First-principles data

| compound | case | functional | remark | E$_{TS}$ − E(separated reactants) [eV] | activation barrier relative to the adsorbed state [eV] | energy change of reaction from isolated reactants to adsorbed products [eV] | energy of the separated products relative to the separated reactants [eV] |
|---|---|---|---|---|---|---|---|
| amorphous SiO$_{2}$ film surface with an areal OH density of 4.1/nm² | reaction O-H* + MoO2Cl2 → O-MoO2Cl* + HCl at a full inhibitor layer of (diethylamino)trimethylsilane (bound by SiMe3(NEt2) + H* → SiC3H9* + C4H11N; 2.8 per nm²), 1.45 nm² surface unit cell | r2SCAN+rVV10 | not checked against measurements; one patch of a glass that a learned potential made; the slab has a lower form | 0.72 | 1.19 | 0.08 | 0.28 |